Cs2Te3 (space group Cmc21) by r2SCAN+rVV10 → D_calc 4.83 g/cc, decomposition energy ΔEd (compound minus competing phases) -15 meV per atom, cohesive energy Ec 2.74 eV/atom